DFT results

formula; system; theory; remark; result
surface reaction CH2CHC(O)CHC_ads → CHCHC(O)CHC_ads + H_ads on single-crystal Ru(0001); -; harmonic transition-state theory on r2SCAN+rVV10//rev-vdW-DF2; the same calculation in rev-vdW-DF2 missed its lab check on barriers; "decadic logarithm of the forward rate coefficient in s⁻¹ at 200 °C 9.7; decadic logarithm of the forward rate coefficient in s⁻¹ at 300 °C 10.2; decadic logarithm of the forward rate coefficient in s⁻¹ at 400 °C 10.6; log10 of the backward rate constant in site⁻¹ s⁻¹ at 300 °C and unit coverages 6.8"
elementary step N2* → 2N* on Mo(110) with a B precoverage of 23.2 × 10¹⁴ atoms/cm²; lateral cell area: 1.12 nm²; harmonic transition-state theory on r2SCAN+rVV10//rev-vdW-DF2; the same calculation in rev-vdW-DF2 missed its lab check on clean surfaces' barriers; "decadic logarithm of the forward rate coefficient in s⁻¹ at 200 °C 11.2; decadic logarithm of the forward rate coefficient in s⁻¹ at 300 °C 11.6; decadic logarithm of the forward rate coefficient in s⁻¹ at 400 °C 11.8; log10 of the backward rate constant in site⁻¹ s⁻¹ at 300 °C and unit coverages -9.4; log10 of the reactive uptake coefficient per gas-surface collision at T = 300 °C -3.6"